Simulation summary

When a Si atom (in C3H9Si; bonded to 3 C, and to O of the surface) of reacted SiMe3Cl (split into C3H9Si (on O) and Cl (on In)) on a-InGaZnO4 functionalized with OH at 6.9 groups/nm² (coverage 0.86 per nm²) is calculated with r2SCAN+rVV10 (remark: one small patch, and a learned potential made the glass; the surface is metastable, as it has a lower form; other products may be lower), the length of the shortest silicon–carbon bond is 1.85 Å, the longest Si–C bond length is 1.86 Å, the adsorbate–substrate bond distance d(Si–O) is 1.70 Å and the height h above the top non-H atom of the adsorbate-free slab is 1.7 Å.

When an O atom (neighbours Ga at 1.84 Å (which has 4 O), Ga at 1.96 Å (5 O), Ga at 2.04 Å (4 O); 2.48 Å from the defect) at an O vacancy (charge 0; the missing O was bonded to 3 Ga; nearest metals Ga at 1.4 Å, Ga at 1.6 Å, Ga at 2.1 Å, Ga at 3.0 Å and Ga at 3.4 Å) in Ga2O3 in the amorphous phase is calculated with LAK on r2SCAN geometries (remark: such values missed their lab check; a learned potential made the glass), the ¹⁷O quadrupole coupling constant (C_Q) is 5.54 MHz and the η (EFG) is 0.89.

We ran DFT (PBEsol) on a rutile TiO2/SiO2 (100) superlattice (1 and 3 cation planes in turn, stress-free, space group P2/m, the ideal rutile cell's axes, single domain at 0 K and fixed strain) (remark: the same calculation in r2SCAN+rVV10 missed its lab check; undoped rutile TiO2 comes out much too soft) and found that its smallest principal value of the zero-frequency dielectric tensor is 16.0, its middle principal value of the diagonalised static permittivity tensor is 18.4 and its largest principal static dielectric constant is 160.

We ran r2SCAN-D4//ωB97X-D3(BJ) on the gas-phase dissociative ionization e⁻ + SO2Br → SO2 + Br⁺ + 2 e⁻ (remark: not checked against measurements) and found that its Eth (thermochemical, 0 K) is 12.28 eV.

When H2 adsorbed on a full inhibitor layer of octylphosphonic acid (bound by OctPO3H2 + OH* → PC8H18O3* + H2O; 0.7 per nm²) on methyl-functionalized amorphous SiO2 (model of SiOCH) with 2.8 Si-CH3/nm² and 1.4 OH/nm² (1.45 nm² cell) is calculated with rev-vdW-DF2//r2SCAN+rVV10 (remark: r2SCAN+rVV10 missed its lab check on layers' densities and losses; one patch of a glass that a learned potential made; the slab may have a lower form), the non-dissociative adsorption energy (negative if bound) is -0.11 eV.

When the reaction Hf(CH3NCH2)(N(CH3)2)* → Hf(N(CH3)2)* + CH3NCH2* on Si-terminated HfSi(210) (axes b < c < a) is calculated with rev-vdW-DF2 (remark: this method puts whole depositions too far uphill), the reaction energy E_rxn, non-interacting separate adsorbates is 1.18 eV.

When an O atom (bonded to 2 Ga and 1 Zn at 1.81 to 1.94 Å) (the lower in coupling of 2 such) in amorphous Ga-Zn-O with Ga:Zn = 5:1 (defect-free, quenched sample 1) is calculated with LAK on r2SCAN geometries (remark: such values missed their lab check; a learned potential made the glass), the ¹⁷O quadrupole coupling constant (C_Q) is -4.52 MHz.

We ran r2SCAN+rVV10 on a free-standing (111) film of 5 cation layers cut from polar orthorhombic (Pca21) HfO2 (polar axis c, with 4 H2O taken up on each face and 1 × (H⁺ taken off on the positive face and H⁺ added on the negative face) per 45 Å² cell) (remark: not checked against measurements) and found that its ⟨d(M–OH)⟩ for μ_2-OH on the P− face is 2.19 Å, its ⟨q_Bader⟩ for OH coordinated by 2 cations on the negative polar face is -0.70 e, its mean Bader charge of H2O bound to no cations (at the polarization's negative face) is -0.02 e, its average length of the bond from H2O to its 1 coordinating metal ion at the negative polar termination is 2.32 Å and its average Bader charge qB of H2O attached to 1 cation on the negatively polarised face is 0.01 e.

When GaN (P63mc) with Sn on 2.08% of the Ga sites (9.2×10²⁰ cm⁻³) (periodic array of neutral dopants, at the undoped r2SCAN lattice, no spin-orbit coupling) is calculated with LAK on r2SCAN geometries (remark: not checked against measurements), the relative band velocity at EF (doped/undoped, with the dopant-array band-folding correction) is 0.95, the spectral weight of the band crossing EF after unfolding is 81 %, the Sn band character at EF is 7.5 % and the host band weight on the substitution site before doping (at the Fermi surface) is 0.8 %.

When C interstitial at the Si-core 30° basal Shockley partial dislocation in carborundum (P63mc) (4H polytype, Burgers vector 1/3⟨1-100⟩, line along ⟨11-20⟩, glide plane (0001), core structure: glide set, with its core atoms paired along the line, one defect per 12.3 Å of line) is calculated with DFT (r2SCAN) (remark: this method missed its lab check in Si), the segregation energy to the dislocation with EF at VBM + 0.44 eV, sign chosen so that positive means attraction is 2.28 eV and the segregation energy to the dislocation with EF at VBM + 2.44 eV, sign chosen so that positive means attraction is 2.49 eV.

When e + SnF3Cl → F + SnF2Cl+ + 2e (dissociative ionization, gas phase) is calculated with ωB97M-V//ωB97X-D3(BJ) (remark: not checked against measurements), the Eth (thermochemical, 0 K) is 14.08 eV.

When a surface O atom (bonded to 2 Al, and to Ge of the adsorbate; 0.1 Å above the adsorbate-free surface's top heavy atom) beside reacted GeCl4 (split into Cl3Ge (on Al and O) and Cl (on Al)) on bare α-Al2O3(0001) (coverage 0.73 per nm²) is calculated with r2SCAN ΔSCF on r2SCAN+rVV10 geometries (remark: its lab check passed, but had no case like this; other products may be lower), the oxygen 1s ionisation energy referred to the adsorbate-free surface's vacuum level after calibration against a single measured line is 537.31 eV, the O 1s core-level shift with respect to the substrate line is 1.97 eV, the O 1s initial-state shift vs. the substrate line is 2.16 eV and the O 1s final-state shift vs. the substrate line is -0.19 eV.

When an O atom (bonded to 1 Ga and 3 Zn; 3.75 Å from the defect) at interstitial H (charge -1; as H on metal; nearest metals Zn at 1.6 Å, Zn at 1.7 Å, Ga at 2.3 Å, Zn at 2.9 Å and Zn at 3.0 Å) in amorphous In-Ga-Zn oxide (In:Ga:Zn = 1:3:6) is calculated with LAK on r2SCAN geometries (remark: such values missed their lab check; a learned potential made the glass; usually not the lowest form at this charge), the ¹⁷O quadrupole coupling constant (C_Q) is 3.32 MHz.

When W_i diffusion in N3Ta4 (I4/mmm) (an ordered alloy) is calculated with PBEsol on r2SCAN geometries (remark: not checked against measurements), the in-plane migration barrier, (001) plane is 2.58 eV, the migration energy for three-dimensional diffusion is 3.06 eV and the formation energy of the highest transition state for W migration, referenced to bulk W is 11.57 eV.

When the reaction HfCp(NMe2)3 → C11H22HfN3* + H* (by C-H scission; HfCp(NMe2)3 = (cyclopentadienyl)tris(dimethylamido)hafnium) at a full inhibitor layer of CF3COOH (bound by CF3COOH → C2O2F3* + ½ H2; 6.1 per nm²), less one molecule per cell, on clean Cu(111) surface (1.48 nm² cell) is calculated with rev-vdW-DF2//r2SCAN+rVV10 (remark: not checked against measurements; an unconfirmed saddle; the adsorbed precursor is ionized, so this holds only at about one per cell; the inhibitors move aside, over an unknown barrier), the surface reaction barrier starting from the adsorbed state is 1.15 eV.

We ran r2SCAN + T-matrix and Boltzmann transport on a carbon-on-arsenic substitution (CAs) in zinc blende gallium monoarsenide (F-43m) (charge -1, no free-carrier scattering, 1e20 defects/cm³, 300 K, relaxation-time approximation) (remark: this method missed its lab check on dopants that give free carriers; the defect's scattering is probably a little low) and found that its frequency below which phonons contribute 50% of κL is 1.5 THz and its cutoff phonon mean free path for 50% accumulation of κ_lat is 280 nm.